Calculated properties

NaNbCl6, sheet, -3% biaxial strain in its plane by PBEsol (remark: without LO-TO splitting) -> top optical phonon 408 cm-1
PbZrN2 (space group P3m1) by PBE+D3(BJ) (remark: without LO-TO splitting) -> top optical phonon 698 cm-1
C, two-dimensional (2D) nanosheet, uniaxial strain ε_yy = +4.8%, y in-plane and ⊥ shortest lattice vector by PBE (remark: without LO-TO splitting) -> top optical phonon 1503 cm-1
Y2PF3 (space group Cmmm), under an applied pressure of 6 GPa by PBEsol (remark: without LO-TO splitting) -> top optical phonon 574 cm-1
HgI2, two-dimensional (2D) nanosheet by LDA (remark: without LO-TO splitting) -> top optical phonon 142 cm-1
CdCl2 (space group R-3m), +1% uniaxial deformation along [11-20] by PBE+D3(BJ) (remark: without LO-TO splitting) -> top optical phonon 223 cm-1
HfWV2S8 (space group P2/m) by MACE-MPA-0 (machine-learned potential) (remark: without LO-TO splitting) -> top optical phonon 384 cm-1
Ga6N5P (space group Cm) by MACE-MPA-0 (machine-learned potential) (remark: without LO-TO splitting) -> top optical phonon 553 cm-1